{"compound": "rhombohedral MgCrF6", "space_group": "R-3", "system": "reaction: release_F2", "method": "the RPA on a reaction (on r2SCAN's orbitals)", "energy to give off F2 by the RPA [eV per molecule]": 1.53}